A Ga atom (bonded to 4 O; 2.75 Å from the defect) at interstitial H (charge -1; as H on metal; nearest metals In at 1.9 Å, In at 2.0 Å, Ga at 2.8 Å, Ga at 3.2 Å and In at 3.4 Å) in amorphous In-Ga mixed oxide with a molar In-to-Ga ratio of 3:1 was studied in LAK on r²SCAN geometries (remark: such values missed their lab check; a learned potential made the glass; usually not the lowest form at this charge), where its ⁷¹Ga QCC (C_Q) equals 14.4 MHz.
Within LAK on r²SCAN geometries, a Ga atom (bonded to 4 O; 3.12 Å from the defect) at an O vacancy (charge +2; the missing O was bonded to 1 In, 1 Ga and 1 Zn; nearest metals In at 1.9 Å, Zn at 2.0 Å, Ga at 2.5 Å, Ga at 3.1 Å and Ga at 3.3 Å) in amorphous InGaZnO4 (cooled at 270 K/ps) (remark: such values missed their lab check; a learned potential made the glass) is found to have a ⁷¹Ga QCC (C_Q) of 28.6 MHz.
A Ga atom (bonded to 4 O at 1.80 to 1.87 Å) in amorphous Ga-Zn mixed oxide with a molar Ga-to-Zn ratio of 2:1 (defect-free, melt-quenched sample 2) was studied in r²SCAN with semicore states (remark: such values missed their lab check; a learned potential made the glass), where its ⁷¹Ga QCC (C_Q) equals -16.4 MHz.
A Ga atom (bonded to 5 O; 2.41 Å from the defect) at interstitial H (charge -1; as a hydroxyl; nearest metals Ga at 2.4 Å, Ga at 2.7 Å, In at 2.7 Å, Ga at 2.8 Å and Ga at 3.1 Å) in a-InGaZnO (In:Ga:Zn = 2:1:1) was studied in LAK on r²SCAN geometries (remark: such values missed their lab check; a learned potential made the glass; the structure isn't a minimum in HSE06; it may ionize in a larger cell; metals trap two of the electrons, and in HSE06 such forms are almost never as stable as charge +1), where its ⁷¹Ga QCC (C_Q) equals -6.7 MHz.
A Ga atom (bonded to 4 O at 1.81 to 1.90 Å) (the lower in coupling of 2 such) in a-InGaZnO (In:Ga:Zn = 2:2:1) (defect-free, melt-quenched sample 1) was studied in LAK on r²SCAN geometries (remark: such values missed their lab check; a learned potential made the glass), where its ⁷¹Ga QCC (C_Q) equals -16.2 MHz.
Within HSE06 on r²SCAN geometries, a Ga atom (bonded to 4 O at 1.82 to 1.86 Å) (the highest in coupling of 3 such) in amorphous Ga-Zn oxide (Ga:Zn = 5:1) (defect-free, quenched sample 1) (remark: such values missed their lab check; a learned potential made the glass) is found to have a ⁷¹Ga QCC (C_Q) of 10.4 MHz.
Within r2SCAN meta-GGA, a Ga atom (bonded to 5 O at 1.83 to 2.20 Å) in amorphous In-Ga mixed oxide with a molar In-to-Ga ratio of 1:1 (defect-free, melt-quenched sample 3) (remark: such values missed their lab check; a learned potential made the glass) is found to have a ⁷¹Ga QCC (C_Q) of -17.8 MHz and an asymmetry parameter of the nuclear quadrupole interaction of 0.16.
A Ga atom (bonded to 4 O; 3.72 Å from the defect) at an O vacancy holding one H (charge -1; as H on metal; the missing O was bonded to 1 In and 2 Zn; nearest metals Zn at 1.9 Å, Zn at 2.3 Å, Zn at 2.9 Å, In at 2.9 Å and Zn at 3.3 Å) in a-InGaZnO (In:Ga:Zn = 1:1:2) was studied in r2SCAN meta-GGA (remark: such values missed their lab check; a learned potential made the glass; it may ionize in a larger cell; metals trap two of the electrons, and in HSE06 such forms are almost never as stable as charge +1; includes a lasting rearrangement of the glass), where its ⁷¹Ga QCC (C_Q) equals 15.4 MHz and its asymmetry parameter of the nuclear quadrupole interaction equals 0.39.
Within HSE06 on r²SCAN geometries, a Ga atom (bonded to 4 O; 3.28 Å from the defect) at an O vacancy holding one H (charge +1; as H on metal; the missing O was bonded to 3 In and 1 Zn; nearest metals Zn at 1.8 Å, In at 2.2 Å, In at 2.4 Å, In at 2.6 Å and In at 3.2 Å) in amorphous In-Ga-Zn oxide (In:Ga:Zn = 2:1:2) (remark: such values missed their lab check; a learned potential made the glass; the sign means little, as η is near 1) is found to have a ⁷¹Ga QCC (C_Q) of 17.4 MHz.
A Ga atom (bonded to 4 O; 3.84 Å from the defect) at an O vacancy (charge 0; the missing O was bonded to 3 Ga; nearest metals Ga at 1.3 Å, Ga at 1.8 Å, Ga at 1.9 Å, Ga at 3.2 Å and Ga at 3.4 Å) in a-Ga2O3 was studied in r2SCAN meta-GGA (remark: such values missed their lab check; a learned potential made the glass; includes a lasting rearrangement of the glass), where its ⁷¹Ga QCC (C_Q) equals -9.0 MHz and its asymmetry parameter of the nuclear quadrupole interaction equals 0.75.
A Ga atom (bonded to 5 O at 1.90 to 2.03 Å) in amorphous In-Ga mixed oxide with a molar In-to-Ga ratio of 1:5 (defect-free, melt-quenched sample 1) was studied in r²SCAN with semicore states (remark: such values missed their lab check; a learned potential made the glass), where its ⁷¹Ga QCC (C_Q) equals -22.4 MHz.
A Ga atom (bonded to 4 O at 1.84 to 1.86 Å) in a-InGaZnO (In:Ga:Zn = 1:3:2) (defect-free, melt-quenched sample 4) was studied in r²SCAN with semicore states (remark: such values missed their lab check; a learned potential made the glass), where its ⁷¹Ga QCC (C_Q) equals 7.7 MHz.
A Ga atom (neighbours O at 1.85, 1.86 and 1.86 Å; H at 1.53 Å; nearest metal Ga at 2.94 Å; 1.53 Å from the defect) at interstitial H (charge -1; as H on metal; nearest metals Ga at 1.5 Å, Ga at 2.1 Å, In at 2.8 Å, Ga at 2.8 Å and In at 2.9 Å) in amorphous In-Ga mixed oxide with a molar In-to-Ga ratio of 1:2 was studied in r2SCAN meta-GGA (remark: such values missed their lab check; a learned potential made the glass; usually not the lowest form at this charge), where its ⁷¹Ga QCC (C_Q) equals -16.6 MHz and its asymmetry parameter of the nuclear quadrupole interaction equals 0.52.
Within LAK on r²SCAN geometries, a Ga atom (bonded to 4 O; 3.48 Å from the defect) at interstitial H (charge -1; as a hydroxyl; nearest metals Ga at 2.5 Å, Ga at 2.7 Å, In at 2.8 Å, In at 3.0 Å and Ga at 3.2 Å) in amorphous In-Ga-Zn oxide (In:Ga:Zn = 2:3:1) (remark: such values missed their lab check; a learned potential made the glass; it may ionize in a larger cell; metals trap two of the electrons, and in HSE06 such forms are almost never as stable as charge +1) is found to have a ⁷¹Ga QCC (C_Q) of -13.0 MHz.
A Ga atom (bonded to 4 O; 3.81 Å from the defect) at an O vacancy (charge +2; the missing O was bonded to 1 Ga and 3 Zn; nearest metals Zn at 2.1 Å, Zn at 2.2 Å, Zn at 2.3 Å, Ga at 2.4 Å and Zn at 3.5 Å) in amorphous Ga-Zn mixed oxide with a molar Ga-to-Zn ratio of 1:5 was studied in LAK on r²SCAN geometries (remark: such values missed their lab check; a learned potential made the glass; includes a lasting rearrangement of the glass), where its ⁷¹Ga QCC (C_Q) equals 16.3 MHz.
A Ga atom (bonded to 5 O; 3.76 Å from the defect) at interstitial H (charge -1; as a hydroxyl; nearest metals In at 2.3 Å, Zn at 2.4 Å, In at 2.6 Å, In at 2.7 Å and In at 3.4 Å) in a-InGaZnO (In:Ga:Zn = 4:1:1) was studied in HSE06 on r²SCAN geometries (remark: such values missed their lab check; a learned potential made the glass; it may ionize in a larger cell; metals trap two of the electrons, and in HSE06 such forms are almost never as stable as charge +1; includes a lasting rearrangement of the glass), where its ⁷¹Ga QCC (C_Q) equals 16.6 MHz.